Simulation summary

Formula, Symmetry, Method, Remark, ω_max(Γ) [cm^-1]
Co2SbAsSe2, "P2_1, no. 4", PBEsol, without LO-TO splitting, 303